First-principles data

| Compound | Space group | Case | Functional | Remark | Result |
|---|---|---|---|---|---|
| slab model of the tetragonal HfO2 (112) surface (P42/nmc, free-standing, 8 cation layers) | - | H2O adsorbed on both surfaces at 1 per 36 Å² each, indexed to lattice parameters 3.6, 3.6 and 5.2 Å | r2SCAN+rVV10 | not checked against measurements; it may have no barrier to the lower form; only metastable | polar displacement of the cations relative to the anions in the film's middle (in-plane magnitude) 0.052 Å; polar displacement of the cations relative to the anions in the film's middle (out-of-plane magnitude) 0.000 Å |
| adsorbate-free Ir(111) | - | band of the bend of CH bonded to two C and Ru (mixed with the rock of CH2 bonded to two C; the 4th highest in wavenumber of 5 such; 8 modes per cell) at the reacting site after the step Ru(EtCp)2 → C14H17Ru* + H* (Ru(EtCp)2 dissociates at a C-H bond of an ethyl's CH3), cell area 1.0 nm² | rev-vdW-DF2 | not checked against measurements; the product may have lower forms | infrared intensity (per cell, field normal to the surface) 7.3 km/mol |
| elemental silicon | - | S–Sb complex (S_Si–Sb_Si), charge 0, spin 1/2, about C3v symmetry, nucleus: Si with 4 Si at 2.34 to 2.36 Å, 5.83 Å from the atom with the most spin, mean of 3 alike | PBEsol on HSE06 geometries | the cell is far too small for this state | net spin on the atom (in its Voronoi cell) 0.005 electrons |
| hydroxylated (-111) face of monoclinic-phase ZrO2 bearing 4.5 bridging OH groups per square nanometer | - | surface Zr atom (bonded to 6 O, and to F of the adsorbate; 1.6 Å below the adsorbate-free surface's top heavy atom; one of 2 alike) beside intact adsorbed HfF4, at a coverage of 0.75/nm² | r2SCAN on r2SCAN+rVV10 geometries | a bond of the surface opens | Bader charge of Zr (ground state) 2.67 e; Bader charge of Zr (with the core hole, counting its charge) 2.73 e; range of the initial-state Zr 3d5/2 shifts over the like atoms (highest less lowest) 0.27 eV |
| reaction Rh(EtCp)(CO)2(g) + 0.1786 CH3CH2OH(g) → Rh(s) + 5/7 cyclo[C(CHCH3)CHCHCHCH](g) + 2.179 CH2CO(g) | - | - | ωB97M(2) with measured sublimation enthalpies | the same calculation in ωB97M-V missed its lab check | reaction enthalpy at 298 K 3.24 eV |
| hydroxylated α-Al2O3(0001) surface with 15.3 bridging OH groups per nm² | - | ordered monolayer of the silanetriol C11H27NO3Si (O-H* + R-Si(OH)3 → O-Si(OH)2R* + H2O, R = 11-aminoundecyl), surface density 5.11 molecules per nm², 1 in each cell | BEEF-vdW on rev-vdW-DF2 geometries | this kind of calculation missed its lab check; such changes were mostly too negative; the silanes aren't cross-linked | change in work function on coating (the step in the vacuum level, with no band bending) 0.79 eV |
| IrSi | Pnma | S trapped at a vacancy of Ir, S next to 4 Si and 1 Ir | r2SCAN | not checked against measurements | binding energy of interstitial S to the vacancy (positive if they attract, without zero-point energy) 2.27 eV; binding energy of interstitial S to the vacancy (positive if they attract, with zero-point energy) 2.30 eV |
| rhombohedral Bi3SbTe6 | R-3m | Ag in an interstitial position, ordered alloy | r2SCAN+rVV10 | - | Bader charge of the Ag atom (defect charge +1) 0.20 e |
| hexagonal titanium diboride | P6/mmm | Cl in an interstitial position, p(Cl2) = 1 bar, compound formation neglected | PBEsol on rescaled r2SCAN geometries | not checked against measurements | log10 of the solubility in Cl atoms per host atom (100 °C) -160.8; log10 of the solubility in Cl atoms per host atom (400 °C) -91.5; log10 of the solubility in Cl atoms per host atom (800 °C) -59.3 |
| amorphous indium gallium zinc oxide with an atomic ratio of In:Ga:Zn = 3:2:1 | - | O atom (bonded to 3 In; 3.25 Å from the defect) at an O vacancy holding two H (charge 0; as two H on metals; the missing O was bonded to 3 In and 1 Ga; nearest metals In at 2.1 Å, Ga at 2.2 Å, In at 2.4 Å, In at 2.4 Å and Ga at 3.7 Å) | r2SCAN | not checked against measurements; a learned potential made the glass; with the core hole its sign may differ | initial-state O 1s binding-energy shift (relative to its element's mean in the defect-free film) -1.19 eV; initial-state O 1s binding-energy shift (relative to the same atom without the defect) -0.03 eV |
| gas-phase protolysis Ir(acac)(CO)2 + HBr → IrBr(CO)2 + Hacac | - | Hacac: acetylacetone (enol), acac: acetylacetonate | r2SCAN-D4//ωB97X-D3(BJ) | the same calculation in ωB97M-V missed its lab check on activation energies; the saddle lies below the separated products | activation enthalpy at 298 K (from separated reactants, singlet path) 52.6 kJ/mol |
| initially bare W(110), then modified (added F: 4.7 per nm²) | - | recoil ejection of F from the surface, kick along the outward normal to the F atom, which has 3 F-W bonds to the surface and lies 0.12 Å below the highest atom, 0.85 nm² cell at 0 K, one trajectory after a recoil of 5.452 eV | r2SCAN molecular dynamics | - | kinetic energy of the F along the normal (at 7.45 fs) 4.53 eV; kinetic energy of the F along the normal (at 16 fs) 3.16 eV; kinetic energy of the F along the normal (at 24.5 fs) 2.23 eV; kinetic energy of the F along the normal (at 36.88 fs) 1.47 eV; kinetic energy of the F along the normal (at 51.63 fs) 1.12 eV; kinetic energy of the F along the normal (at 64.92 fs) 1.06 eV |
| the reactant complex of the gas-phase oxidative addition Ir(EtCp)(CO) + HCl → IrH(EtCp)Cl(CO) | - | triplet | PW6B95-D3(BJ)//ωB97X-D3(BJ) | not checked against measurements; strong spin-orbit coupling is left out | enthalpy at 298 K relative to the separated reactants -24.6 kJ/mol |
| beta-trisilicon tetranitride | - | Rh-on-Si substitution, charge -1, spin 1, about C1 symmetry, nucleus: N with 2 Si at 1.65 to 1.66 Å and 1 Rh at 2.05 Å, 2.05 Å from the atom with the most spin | HSE06 | - | net p spin on the atom (in its PAW sphere) 0.100 electrons |
| In2O3 in the amorphous state | - | In atom (with a share of the trapped electrons; neighbours O at 2.08, 2.09, 2.15 and 2.47 Å; nearest metal In at 2.82 Å; 4.18 Å from the defect) at interstitial H (charge -1; as a hydroxyl; nearest metals In at 2.5 Å, In at 2.6 Å, In at 2.8 Å, In at 2.9 Å and In at 3.3 Å) | HSE06 ΔSCF on r2SCAN geometries | not checked against measurements; a learned potential made the glass; it may ionize in a larger cell; metals trap two of the electrons, and in HSE06 such forms are almost never as stable as charge +1; without the cell's charged background, about 0.2 eV higher per unit of positive charge | core-level In 3d binding-energy shift (relative to its element's mean in the defect-free film) -0.34 eV |
| otherwise H-covered diamond(001)-2×1 | - | reaction H(g) + CH3* → CH4(g) (abstraction by a radical) at a surface C atom, a neighbouring C bears H, 1.01 nm² cell | rev-vdW-DF2//r2SCAN+rVV10 | r2SCAN+rVV10 missed its lab check on barriers | activation barrier (from the adsorbed state) 1.05 eV; transition-state energy (relative to the separated reactants) 1.02 eV; reverse barrier (from the adsorbed products) 1.99 eV; overall barrier (largest rise from any state to a later one, desorption included) 1.05 eV |
| amorphous InZnO_x (In/Zn = 1/3) | - | O atom (bonded to 1 In and 3 Zn; 2.88 Å from the defect) at an O vacancy (charge 0; the missing O was bonded to 2 In and 2 Zn; nearest metals Zn at 1.8 Å, In at 2.2 Å, In at 2.2 Å, Zn at 2.4 Å and Zn at 3.1 Å) | r2SCAN | such values missed their lab check; a learned potential made the glass; it may ionize in a larger cell | quadrupole coupling C_Q of ¹⁷O 1.58 MHz; field-gradient asymmetry η 0.61 |
| orthorhombic zirconium disilicide | Cmcm | Cr diffusing by the vacancy mechanism, substitutional on the Zr site, bound to V_Zr, lattice parameters c < a < b, chemical-potential bounds set by elemental phases or spontaneous vacancies, no competing compounds | r2SCAN | this method missed its lab check; may not be converged with the cell's size; an upper bound; diffusion in real samples may be far faster | activation energy of diffusion with equilibrium vacancies (Zr-rich) 7.18 eV; activation energy of diffusion with equilibrium vacancies (Si-rich) 5.59 eV |
| amorphous InZnO_x (In/Zn = 5/1) | - | In atom (bonded to 5 O and 1 H; to 5 O without the defect; 1.82 Å from the defect) at an O vacancy holding one H (charge -1; as H on metal; the missing O was bonded to 3 In; nearest metals In at 1.8 Å, In at 2.1 Å, In at 2.4 Å, In at 3.4 Å and In at 3.6 Å) | HSE06 on r2SCAN geometries | such values missed their lab check, which had only other elements; a learned potential made the glass; it may ionize in a larger cell; metals trap two of the electrons, and in HSE06 such forms are almost never as stable as charge +1 | quadrupole coupling C_Q of ¹¹⁵In -134 MHz |
| monoclinic (P21/c) ZrO2 with Al on 6.25% of the cation sites and compensating vacancies on 1.56% of the O sites, with the dopants filling adjacent cation planes in turn, normal to the polar phase's c axis | - | stress-free, Zr30Al2O63 cell | r2SCAN | not checked against measurements | energy relative to the polar Pca21 phase -40.0 meV per formula unit |
| gas-phase oxidative addition Mo(CH2CHCH2)Cp(CO) + CH4 → MoH(CH2CHCH2)(CH3)Cp(CO) | - | - | PW6B95-D3(BJ)//ωB97X-D3(BJ) | the same calculation in ωB97M-V missed its lab check on activation energies | activation enthalpy at 298 K (from separated reactants, singlet path) 42.1 kJ/mol |
| the reaction Ru(dmpd)2* + O* → Ru(CH3C(CH2)CHC(CH2)CH2)(dmpd)* + OH* on Ru(10-15) precovered with 5.9 O per nm² | - | 1.69 nm² cell, dmpd: 2,4-dimethylpentadienyl | rev-vdW-DF2 | the layer rearranges into a higher form than its reference, and a lower one may exist; the search may have missed a lower arrangement of the layer | C-H distance in the transition state (breaking bond) 1.39 Å; H-O distance in the transition state (forming bond) 1.19 Å; magnitude of the transition state's imaginary frequency (rigid slab) 1264 cm-1; net Bader charge on the adsorbate in the transition state -0.79 e; zero-point correction to the forward barrier -0.11 eV |
| fluorinated wurtzite ZnO(0001), with 5.6 bridging F per nm² | - | etch step *ZnF + HF(g) → *ZnF-F + H (on 1 O), where F is shared with Zn and Zn (HF splitting its H-F bond), at a site with one Zn that starts bonded to O at 1.93, O at 1.93, O at 1.94 and F at 2.07 Å, 1.08 nm² cell | r2SCAN+rVV10 | the polar slab has an unscreened field | highest occupied level of the slab (before the step, relative to vacuum) -6.82 eV; lowest unoccupied level of the slab (before the step, relative to vacuum) -5.23 eV; change in the cell's outward dipole (at the transition state, from the surface before the step) -0.13 e Å |
| orthorhombic (Pca2_1) Hf0.5Zr0.5O2(001) ferroelectric capacitor with Nb(110) electrodes at zero bias | - | 8 cation planes thick, ordered alloy, bcc Nb strained to fit the film, abrupt single-domain model, polarization counted from cubic fluorite, polarized from bottom to top, with one O moved from the film's outermost layer into the electrode at the bottom interface, one per 79 Å², neutral cell | LDA on r2SCAN+rVV10 geometries | the same calculation in r2SCAN+rVV10 missed its lab check | energy to move that O into the electrode 0.65 eV |